DFT results

compound	symmetry	system	method	remark	density of states N(E) averaged over approximately EF ± 0.2 eV [states/eV per atom]
Hf2VS4Te2	C2/m	freestanding sheet, 1 layer	BEEF-vdW	doubtful	0.520
Sr2PdGa10	I4/mmm	(101) surface, 8.6 Å film	r²SCAN	-	0.390
Sn5Te6	C2/m	(110) surface plane, 12.4 Å film	v2-sregTM	-	0.477
MoRu2Ni	Imm2	(100) surface, 5.4 Å film	GGA-PBEsol	-	1.465
NiAl2	-	film with its surfaces parallel to the (100) planes, about 8 Å thick ({100} on the underlying tetragonal axes), with In for the outermost Al	r2SCAN+rVV10	doubtful	0.337
Ag4Cu	P4/nmm	(100) surface, 8.6 Å film	HSE12	-	0.241
WPt5	R32	(10-10) surface plane, 5.5 Å film	GGA-PBEsol	-	0.884
Zr4Ag	I4/mmm	-	HSE06	-	0.657